DFT results

* InGaZnO4 (amorphous, low density, 5.24 g/cm³), Ga atom (bonded to 4 O at 1.79 to 1.86 Å), non-defective cell, melt-quench realization 6: LAK on r2SCAN geometries (remark: such values missed their lab check; a learned potential made the glass) C_Q(⁷¹Ga) 13.6 MHz
* a-Ga-Zn-O (cation ratio Ga:Zn = 1:1), Ga atom (bonded to 4 O; 3.73 Å from the defect) at an O vacancy holding one H (charge -1; as H on metal; the missing O was bonded to 2 Ga and 1 Zn; nearest metals Ga at 1.9 Å, Zn at 1.9 Å, Ga at 2.4 Å, Zn at 3.2 Å and Ga at 3.3 Å): r²SCAN (remark: not checked against measurements; a learned potential made the glass; metals trap two of the electrons, and in HSE06 such forms are almost never as stable as charge +1; without the cell's charged background, about 0.2 eV higher per unit of positive charge; with the core hole its sign may differ) Ga 1s XPS binding energy shift (initial-state approximation) referenced to the mean of all Ga sites in the defect-free film 0.14 eV, defect-induced initial-state shift in the Ga 1s binding energy of the same atom 0.04 eV
* reaction 86 TiAl(s) + [Al(N(CH3)2)3]2(g) → 44 TiAl2(s) + 6 Ti2N(s) + 18 TiH2(s) + 12 TiC(s): optB88-vdW//rev-vdW-DF2 (remark: this method missed its lab check, putting depositions too far uphill) ZPE-uncorrected reaction energy (electronic energies only) -54.20 eV, ΔrG at 200 °C, pi = 1 bar for every gas -52.55 eV, ΔrG at 300 °C, pi = 1 bar for every gas -51.57 eV, ΔrG at 400 °C, pi = 1 bar for every gas -50.66 eV
* baddeleyite-type HfO2, missing O atom, charge -2, spin 1, on the O site with 4 Hf at a mean 2.20 Å, about C1 symmetry, nucleus: Hf with 6 O at 2.05 to 2.29 Å, 3.3 Å from the atom with the most spin: HSE06 (remark: the ground state is unsure) spin-up minus spin-down electron count in the atom's Voronoi cell 0.292 electrons, s-projected spin magnetization within the atom's PAW sphere 0.001 electrons, p-orbital spin population in the atom's PAW sphere 0.004 electrons, atomic d spin population ρd (PAW sphere) 0.204 electrons
* SiMe3(NEt2) adsorbed on amorphous SiO2 with 4.1 Si-CH3 per nm², associative (non-dissociative) adsorption at 0.69 nm⁻²: HSE06-D3//r2SCAN+rVV10 (remark: not checked against measurements; one small patch, and a learned potential made the glass) adsorption energy, negative when adsorption is favourable -0.74 eV
* interstitial Mo atom in amorphous hydrogenated silicon carbonitride, a-SiCN:H, containing 39 at.% H, defect charge +2, EF at mid-gap, mean over cells (lowest-energy site in each): PBEsol on r2SCAN geometries (remark: not checked against measurements; the glass is a bond-switching model; the glass settled further in some cells; this method may prefer other sites) solution energy with bulk molybdenum as the reference state 5.06 eV, solution energy with a gas-phase Mo atom as reference -2.06 eV
* amorphous indium gallium zinc oxide with an atomic ratio of In:Ga:Zn = 1:3:2, Ga atom (bonded to 4 O; 3.29 Å from the defect) at an O vacancy holding two H (charge 0; as two H on metals; the missing O was bonded to 1 In, 1 Ga and 2 Zn; nearest metals Zn at 1.7 Å, Ga at 1.9 Å, Zn at 2.3 Å, In at 2.4 Å and Zn at 3.5 Å): r²SCAN (remark: not checked against measurements; a learned potential made the glass; with the core hole its sign may differ) Ga 1s XPS binding energy shift (initial-state approximation) referenced to the mean of all Ga sites in the defect-free film 0.34 eV, defect-induced initial-state shift in the Ga 1s binding energy of the same atom -0.02 eV
* atomic hydrogen on the nickel/silicon-terminated (111) face of NiSi precovered with silicon at 2.6 atoms/nm², supercell area of 1.16 nm²: RPBE//rev-vdW-DF2 (remark: the same calculation in rev-vdW-DF2 missed its lab check on clean surfaces) formation energy w.r.t. H2 gas -0.29 eV, adsorption energy difference from the bare surface (positive if weaker) 0.24 eV
* amorphous In-Ga-Zn oxide (In:Ga:Zn = 2:1:1), O atom (bonded to 2 In, 1 Ga and 1 Zn; 3.58 Å from the defect) at an O vacancy holding one H (charge -1; as H on metal; the missing O was bonded to 3 In and 1 Zn; nearest metals Zn at 1.9 Å, In at 2.2 Å, In at 2.2 Å, In at 2.8 Å and Zn at 3.5 Å): r²SCAN (remark: such values missed their lab check; a learned potential made the glass; it may ionize in a larger cell; metals trap two of the electrons, and in HSE06 such forms are almost never as stable as charge +1) NQCC C_Q for ¹⁷O 1.93 MHz, asymmetry parameter η of the electric field gradient tensor 0.59
* bixbyite In2O3 in Ia-3, Mo interstitial: r2SCAN with HSE06 band edges (remark: a lower state may be missing; less sure for a partly filled d or f shell; an unsure finite-size correction; the host's gap may be too narrow) (+4/+5) charge transition level above the VBM 1.06 eV, (+4/+5) charge transition level below the CBM 1.54 eV, (+3/+4) charge transition level above the VBM 1.43 eV, (+3/+4) charge transition level below the CBM 1.17 eV
* H2O2/AlN(10-10), clean surface, associative (non-dissociative) adsorption at 1.08 nm⁻²: HSE06-D3//r2SCAN+rVV10 (remark: not checked against measurements; at best metastable, as a reacted form is lower in r2SCAN+rVV10) adsorption energy, negative when adsorption is favourable -1.79 eV
* rutile-structured TiO2 with 2 gallium substituted for titanium and 1 missing oxygen atom per 8 formula units, most stable configuration found, (101)-oriented film pseudomorphic on MoO2, P1 symmetry: PBEsol (remark: not checked against measurements; for one orientation of the dopants) lowest optical phonon frequency at q = 0 (23-atom cell, no non-analytic correction) 71 cm⁻¹, highest optical phonon frequency at q = 0 (23-atom cell, no non-analytical correction) 834 cm⁻¹
* MgO(111) hydroxylated to 13.1 bridging OH per nm², reaction O-H* + SiMe3(NMe2) → O-SiMe3* + HNMe2 (first ligand exchange), 0.91 nm² supercell: HSE06-D3(BJ)//r2SCAN+rVV10 (remark: r2SCAN+rVV10 missed its lab check on barriers; a lower path may exist; other bonds change too; the saddle covers only part of the step) surface reaction barrier from the adsorbed reactant, E_act 1.92 eV, saddle-point energy relative to the separated reactants 1.16 eV, backward barrier from the adsorbed products 2.76 eV, overall barrier height, largest energy difference between any state and a later, higher one, counting desorption 1.92 eV
* aqueous Ge–Ge bond scission in the Ge model cluster Ge(GeH3)(OH)2–GeH3 by NH3, adduct-free direct pathway, 1 M etchant, 3 added explicit waters: LC-ωPBE-D3(BJ)/SMD//B3LYP-D4 (remark: this method missed its lab check; ωB97M-V's barriers for Ge and SiGe are far above those from measured etch rates) maximum Gibbs energy rise from the reactants or any minimum to a later transition state at 25 °C 135.7 kJ mol⁻¹, log10 of the pseudo-first-order Eyring rate constant per bond in s⁻¹ at 25 °C and 1 mol/L etchant -11.0
* rutile TiO2 in P42/mnm, interstitial Mn: r²SCAN (remark: this charge state isn't settled) r_min(Mn–O), charge state q = +3 1.82 angstrom
* gas-phase dissociative electron attachment e⁻ + i-C3F7CN → CF3CFCN + CF3⁻, parent molecule: heptafluoroisobutyronitrile: r2SCAN-D4//ωB97X-D3(BJ) (remark: not checked against measurements) thermodynamic threshold (T = 0 K) 1.49 eV
* product complex (PC) for the ligand exchange Ga(CH3)3(g) + Al(C2H5)3(g) → Ga(C2H5)(CH3)2(g) + Al(C2H5)2(CH3)(g), spin singlet: r2SCAN-D4//ωB97X-D3(BJ) (remark: not checked against measurements) enthalpy at 298 K with respect to the infinitely separated reactants -76.6 kJ mol⁻¹
* gaseous Te(SiH3)2⁻, doublet, anion of: bis(silyl)tellurium: ωB97X-D3(BJ) zero-point energy 1.289 eV
* dissociative electron attachment to gas-phase HfCl3I yielding I⁻ and HfCl3: CCSD(T)//ωB97X-D3(BJ) (remark: not checked against measurements) thermodynamic threshold (T = 0 K) 0.71 eV
* aqueous reaction Si(NH2)2F-NHSiH3 + HF + H3PO4 (Si–N cleavage, silicon nitride cluster model), with 3 extra water molecules treated explicitly, 1 mol L⁻¹ preassembled etchant, via an associative pathway: r2SCAN-D4/SMD//B3LYP-D4 (remark: this method missed its lab check; the change with temperature is unreliable; probably overstates the barrier, as another protonated group would leave first; ωB97M-V's Si-N barriers are far below those from measured etch rates) log10 of the per-bond transition state theory rate in s⁻¹ at 80 °C with 1 M preformed etchant complex 7.7, log10 of the per-bond transition state theory rate in s⁻¹ at 160 °C with 1 M preformed etchant complex 8.8
* nitrided SiO2 film on the Si(001) substrate, Si atom (bonded to 3 O at 1.60 to 1.63 Å and 1 S at 2.10 Å; bonded to the added S; 2.2 Å into the amorphous SiO2 from the interface) at an N dangling bond (backed by two Si) with S in place of the N (charge 0; 2.1 Å into the amorphous SiO2 from the interface) in a stack: HSE06 (remark: one small model of the interface) ground-state Si partial charge from intrinsic atomic orbitals 1.61 e
* reaction Mo(PhEt)* + O* → Mo(cyclo[C(CHCH3)CHCHCHCHCH])* + OH* on Mo(111), PhEt: ethylbenzene: harmonic transition-state theory on r2SCAN+rVV10//rev-vdW-DF2 (remark: the same calculation in rev-vdW-DF2 missed its lab check on barriers) log10(kf/s⁻¹) at 200 °C, per site at unit coverages 2.5, log10(kf/s⁻¹) at 300 °C, per site at unit coverages 4.1, log10(kf/s⁻¹) at 400 °C, per site at unit coverages 5.3, log10(k_rev/s⁻¹) at 300 °C, per site at unit coverages 7.3
* W_5 on 2D hexagonal BN (monolayer), lowest-energy structure found, unreacted with the surface: PBEsol (remark: the same calculation in r2SCAN+rVV10 missed its lab check) Eb/n relative to isolated adatoms (positive = attractive) 4.83 eV, energy cost of splitting off one atom as an isolated adatom 6.93 eV, ΔE per atom relative to bulk metal 4.00 eV, binding energy per atom relative to free atoms (positive = bound) 5.15 eV, dissociation energy into adsorbed 3-atom and 2-atom clusters 6.83 eV
* formation of Rh(CO)3* and CO* from Rh(CO)4* on the (111) facet of Rh already carrying 4.0 CO* per nm², supercell area of 1.01 nm²: optB88-vdW//rev-vdW-DF2 (remark: this method puts whole depositions too far uphill; a ligand is bound by another atom than usual) ΔE_rxn (species adsorbed separately) -0.40 eV
* Si(111), with one Br on each top Si atom, etch step (*Si)3SiBr + HF(g) → (*Si)3SiF + HBr(g) (HF replacing Br), 1.15 nm² cell: HSE06-D3(BJ)//r2SCAN+rVV10 (remark: not checked against measurements) pre-reaction adsorption energy (negative = favorable) -0.17 eV, E(separated products) − E(separated reactants) 0.05 eV, E(adsorbed products) − E(separated reactants) -0.24 eV, desorption energy of the gas-phase product 0.29 eV
* Ru(PhEt)(chd) adsorbed on Ru(0001) precovered with 7.5 NH per nm², 1.59 nm² cell, PhEt: ethylbenzene, chd: 1,3-cyclohexadiene: r2SCAN+rVV10//rev-vdW-DF2 (remark: the same calculation in rev-vdW-DF2 missed its lab check on clean surfaces; it binds differently on the clean surface) adsorption energy difference from the bare surface (positive if weaker) 1.18 eV
* TiN(111) with a mixed O/OH termination (O:OH = 2:1) filling all sites of the next N layer, N atom (in C2H7N, which has no bond to the surface; bonded to H and 2 C) of reacted Sn(NMe2)4 (split into C6H20N3Sn (with H2 from the slab, with no bond to the surface) and C2H7N (with H from the slab, with no bond to the surface)), adsorption density 1.08 nm⁻²: r2SCAN ΔSCF on r2SCAN+rVV10 geometries (remark: its lab check passed, but had no case like this; an idealized termination; other products may be lower) initial-state component of the N 1s binding energy shift with respect to the substrate line -0.16 eV
* the gas-phase oxidative addition RhH(CO)3 + H2 → RhH3(CO)3: PBE0-D3(BJ)//ωB97X-D3(BJ) (remark: the same calculation in ωB97M-V missed its lab check on activation energies; a lower saddle may exist) ΔHTS (298 K, singlet, step 1 of 2, vs. separated reactants) -3.2 kJ mol⁻¹
* bare NiAl(110), F atom (in F5W; bonded to W; one of 2 alike) of reacted WF6 (split into F5W (on Al and Ni) and F (on Al)), coverage 1.08 per nm²: r2SCAN+rVV10 (remark: other products may be lower) bond distance R(F–W) 1.85 angstrom, Δz above the uppermost heavy atom of the adsorbate-free surface 2.9 angstrom
* the gas-phase dissociative electron attachment e⁻ + Al(SiCl3)Cl2 → AlCl2 + SiCl3⁻: CCSD(T)//ωB97X-D3(BJ) (remark: not checked against measurements) thermodynamic threshold (T = 0 K) 0.14 eV
* amorphous indium gallium zinc oxide with an atomic ratio of In:Ga:Zn = 5:1:3, O atom (bonded to 2 In and 1 Ga; 2.89 Å from the defect) at an O vacancy holding one H (charge +1; as H on metal; the missing O was bonded to 3 In and 1 Zn; nearest metals In at 2.0 Å, In at 2.2 Å, Zn at 2.2 Å, In at 2.7 Å and In at 3.5 Å): HSE06 on r2SCAN geometries (remark: such values missed their lab check; a learned potential made the glass) NQCC C_Q for ¹⁷O 5.43 MHz
* a-Hf2Si2O5N2, reaction Si-N + NH3 → Si-NH2 + H-N of one molecule with one Si-N bond, one typical site, r(Si–N) = 1.69 Å, CN of attacked Si = 2 O + 2 N, CN of leaving N = 3 Si, θ(Si–N–Si) = 120°, 151° from the reacting bond: rev-vdW-DF2 on r2SCAN+rVV10 geometries (remark: the same calculation in r2SCAN+rVV10 missed its lab check on reaction energies; a learned potential made the glass; other bonds change too; the search is unsure in glasses with a metal; the attacked bond doesn't fully break) reaction energy ΔE referenced to the isolated molecule and the bare glass, negative if favorable 1.20 eV